{"formula": "ordered Ga0.8Al0.2As", "sg": "No. 119", "case": "neutral Ga_Al center, 50-atom cell, from the pure elements", "xc": "SG4", "remark": "doubtful: it includes the strain energy of another functional's geometry", "ΔEf [eV]": 0.15}
{"formula": "Ba1 Fe1 O8 S2", "sg": "No. 147", "case": "neutral Fe_i center, 36-atom cell, from the pure elements", "xc": "vdW-DF-cx", "remark": "doubtful: it includes the strain energy of another functional's geometry", "ΔEf [eV]": 2.26}
{"formula": "Ge5 La2 Pd3", "sg": "No. 15", "case": "neutral Ge_i center, 40-atom cell, from the pure elements", "xc": "HSE06 hybrid DFT", "remark": "doubtful: it includes the strain energy of another functional's geometry", "ΔEf [eV]": 3.18}
{"formula": "Sc5TiRu6", "sg": "Cmmm", "case": "neutral Ru-on-Sc antisite (site 3 of 3), 36-atom cell, from the pure elements", "xc": "HSE06 hybrid DFT", "remark": "doubtful: it includes the strain energy of another functional's geometry", "ΔEf [eV]": 1.63}
{"formula": "Pt4 S4 Se3 Te1", "sg": "No. 6", "case": "neutral S_Pt center (site 2 of 4), 24-atom cell, from the pure elements", "xc": "r²SCAN+D3(BJ)-ATM", "remark": "doubtful: it includes the strain energy of another functional's geometry", "ΔEf [eV]": 2.60}
{"formula": "Pt1 S10 Sn4", "sg": "No. 164", "case": "neutral v_Sn center (site 1 of 2), 45-atom cell, from the pure elements", "xc": "DFT (PBEsol)", "remark": "doubtful: it includes the strain energy of another functional's geometry", "ΔEf [eV]": 5.55}
{"formula": "Pb4 S7 Sn3", "sg": "No. 44", "case": "neutral Sn_S center (site 3 of 7), 28-atom cell, from the pure elements", "xc": "PET-OMat-S (machine-learned potential)", "ΔEf [eV]": 2.44}
{"formula": "Ba2Au3Si", "sg": "Pmm2", "case": "neutral Si-on-Au antisite (next to 3 Au), 24-atom cell, from the pure elements", "xc": "PET-OMAD-S (machine-learned potential)", "ΔEf [eV]": 0.00}
{"formula": "Al1 C2 Cr4 In1", "sg": "No. 187", "case": "neutral Cr_In center, 32-atom cell, from the pure elements", "xc": "MACE-MPA-0 (machine-learned potential)", "ΔEf [eV]": 0.17}
{"formula": "Ge1 Nb4 Se8", "sg": "No. 2", "case": "neutral v_Nb center (site 1 of 2), 26-atom cell, from the pure elements", "xc": "rVV10", "ΔEf [eV]": 2.84}
{"formula": "Fe2 La1", "sg": "No. 227", "case": "neutral v_La center, 24-atom cell, Fe-rich", "xc": "DFT (PBEsol)", "ΔEf [eV]": 1.86}
{"formula": "Ga3 La4 Ni1", "sg": "No. 25", "case": "neutral La_Ni center, 32-atom cell, from the pure elements", "xc": "vdW-DF2", "remark": "doubtful: it includes the strain energy of another functional's geometry", "ΔEf [eV]": 2.94}